Relaxed structures from a DFT study of the aqueous cleavage of the B-O bond of [BF3-OSiH3]⁻ (a cluster model of borosilicate glass) by OH⁻; 3 further explicit waters

They can include metastable forms and fragments. Learned potentials proposed many of the starting structures.

The reactants' complex (1 B, 3 F, 10 H, 5 O and 1 Si atoms, charge -2, singlet), relaxed in B3LYP-D4 in a continuum of water:
20
pbc="F F F"
F -1.159 -1.315 1.103
B 0.184 -1.087 1.538
F 0.271 -1.497 2.893
F 1.04 -1.91 0.757
O 0.555 0.295 1.374
Si 0.138 1.592 2.295
O -0.271 0.135 -2.675
O 0.357 -2.33 -2.027
O -2.16 0.511 -0.894
O 1.69 1.025 -1.16
H 0.431 2.809 1.503
H 0.928 1.632 3.552
H -1.305 1.561 2.645
H -0.386 0.394 -3.6
H 0.11 -1.397 -2.333
H 0.582 -2.219 -1.087
H -1.856 -0.076 -0.181
H -1.467 0.393 -1.621
H 0.967 0.728 -1.798
H 1.351 0.755 -0.284

The products' complex (1 B, 3 F, 10 H, 5 O and 1 Si atoms, charge -2, singlet), relaxed in B3LYP-D4 in a continuum of water:
20
pbc="F F F"
F -1.455 0.73 3.431
B -1.166 0.872 2.045
F -0.925 2.255 1.773
F -2.374 0.523 1.326
O 0.771 0.277 -0.823
Si 1.857 1.384 -1.253
O 0.862 -2.298 -1.266
O -0.065 0.044 1.692
O -0.439 -2.663 1.211
O -1.806 0.506 -1.46
H 2.432 2.115 -0.079
H 3.024 0.8 -1.988
H 1.288 2.437 -2.153
H 0.293 -2.462 -2.032
H 0.25 0.189 0.754
H 0.853 -1.295 -1.144
H -0.372 -1.718 1.486
H -0.018 -2.658 0.323
H -2.185 0.521 -0.564
H -0.825 0.439 -1.279
